Calculated properties

When HfSH2 (Pmn21) (same cell size and shape as HfSeH2) is calculated with evGW@r²SCAN, the calculated E_gap is 1.22 eV.
When Li6S2Se (I4/mmm) is calculated with PBEsol, the directionally averaged hole effective mass (harmonic mean) is 0.693 m_e, the VRH shear modulus G is 31.00 GPa, the VRH-averaged elastic modulus E is 73.80 GPa, the C11 is 81.47 GPa and the C12 is 17.79 GPa.
We ran r²SCAN+rVV10+SOC on Mg3CdPt4In4 (P-43m) and found that its formation energy per atom is -0.57 eV atom⁻¹.
We ran PET-MAD-S 1.6 (machine-learned potential) on Cu2SnSSe2 (Cmc21) and found that its formation energy per atom is -0.36 eV atom⁻¹.